LDA run on InBi (P4/nmm), (001) surface, 15.0 Å film (remark: doubtful) finished: electronic density of states near the Fermi level (within about 0.2 eV) = 0.336 states/eV per atom
PBE+D3(BJ) run on (10-10)-oriented dhcp Al surface (P63/mmc, hexagonal), d_slab = 12.4 Å (remark: doubtful) finished: electronic density of states near the Fermi level (within about 0.2 eV) = 0.365 states/eV per atom
PBEsol run on (0 0 1)-oriented rock-salt BiLu surface (Fm-3m, cubic), d_slab = 6.1 Å (remark: doubtful) finished: electronic density of states near the Fermi level (within about 0.2 eV) = 0.119 states/eV per atom
PW91 run on (1 0 0)-oriented Ag3Mg surface (I4/mmm, tetragonal), d_slab = 10.2 Å finished: electronic density of states near the Fermi level (within about 0.2 eV) = 0.389 states/eV per atom
revPBE run on Pd2GaSb (Pmn21), (100) surface, 7.5 Å film finished: electronic density of states near the Fermi level (within about 0.2 eV) = 0.417 states/eV per atom
PBEsol run on Ru2NbTi (P4/mmm, tetragonal) finished: electronic density of states near the Fermi level (within about 0.2 eV) = 0.752 states/eV per atom, mean Fermi velocity ⟨vF⟩ = 3.540 10⁵ m/s
PBEsol run on hexagonal MoP finished: electronic density of states near the Fermi level (within about 0.2 eV) = 0.392 states/eV per atom, mean Fermi velocity ⟨vF⟩ = 6.202 10⁵ m/s
PBEsol run on IrSi2, slab model of the (111) surface, approx. thickness 10 Å, Al instead of the outermost Si finished: electronic density of states near the Fermi level (within about 0.2 eV) = 0.422 states/eV per atom
r2SCAN+rVV10 run on (0 0 1)-oriented VTi2N3 surface (I4/mmm, tetragonal), d_slab = 18.8 Å finished: electronic density of states near the Fermi level (within about 0.2 eV) = 0.512 states/eV per atom
optB86b-vdW run on (0 1 0)-oriented Nb2GeS surface (Imm2, orthorhombic), d_slab = 6.9 Å finished: electronic density of states near the Fermi level (within about 0.2 eV) = 0.500 states/eV per atom
PBEsol run on (1 0 0)-oriented Co2MoVSi2 surface (Pmn21, orthorhombic), d_slab = 5.3 Å finished: electronic density of states near the Fermi level (within about 0.2 eV) = 1.148 states/eV per atom
PBEsol run on (0001)-oriented Ni2Co surface (P-3m1, trigonal), d_slab = 12.0 Å finished: electronic density of states near the Fermi level (within about 0.2 eV) = 1.288 states/eV per atom, spin polarisation of the electronic states near the Fermi level = -74.97 %, largest local magnetic moment (spin contribution) = 1.705 μ_B